rhombohedral Mg2Zn3Se4Te in R3m; optB88-vdW (remark: doubtful: it includes the strain energy of another functional's geometry); energy of formation: -0.84 eV per atom
YPtNi in Imma; HSE06 hybrid DFT; volume: 16.8 Å³ per atom